Task: estimate the DFT (r2SCAN) result for Ti5B6 in Cmmm.
Answer: incompressibility 226 GPa

Task: estimate the r2SCAN+rVV10 result for CaPr2Te4 in P2/m.
Answer: incompressibility 34 GPa

Q: What does DFT (PBEsol) give for Hf4ZrN5 in I4/m?
A: The incompressibility is 282 GPa.

Task: estimate the DFT (r2SCAN) result for Sc5ZrC4 in C2/m.
Answer: incompressibility 118 GPa

Q: What does DFT (PBEsol) give for Ga₃CoHoGe in I4mm, tetragonal?
A: The incompressibility is 102 GPa.

Task: estimate the DFT (r2SCAN) result for NiW₂P₃ in C2/m, monoclinic.
Answer: incompressibility 216 GPa

Task: estimate the r2SCAN+D4 result for Bi₄Pt₃Te₂ in P31m, trigonal.
Answer: incompressibility 50 GPa

Q: What does r2SCAN+rVV10 give for Ag2HgGeTeS3 in Cm?
A: The incompressibility is 49 GPa.